Calculated properties

With GGA-PBEsol, we obtain for TbYCuInC (space group Pmmm) (3 + 3 superlattice) an average distance from Tb to its 2 nearest neighbors of 2.457 Å.